{"compound": "monoclinic ZnGaInO4", "space_group": "P2/m", "system": "pair made of a substitutional fluorine impurity at the oxygen site and a substitutional lithium impurity at the zinc site, Ga and Zn ordered in rows, charge +1, spin 1/2, on the O site with 3 In and 1 Zn at a mean 2.12 Å, about Cs symmetry, nucleus: Zn with 4 O at 1.93 to 1.98 Å, 2.53 Å from the atom with the most spin", "method": "r2SCAN on HSE06 geometries", "remark": "the isotropic part lacks core polarization", "⁶⁷Zn Fermi contact parameter a [MHz]": -19.8, "Zn-67 anisotropic HFCC A_dip (A∥ = A_iso + 2A_dip) [MHz]": 4.13}
{"compound": "wurtzite ZnO", "space_group": "P63mc", "system": "N on O's site next to N on O's site, charge +1, spin 1/2, about C1 symmetry, nucleus: Zn with 3 O at 1.92 to 1.93 Å and 1 N at 2.16 Å, 2.16 Å from the atom with the most spin", "method": "DD-PBE0 on HSE06 geometries", "remark": "this charge is never the stable one; the isotropic part lacks core polarization", "⁶⁷Zn Fermi contact parameter a [MHz]": 11.6, "Zn-67 anisotropic HFCC A_dip (A∥ = A_iso + 2A_dip) [MHz]": 1.98}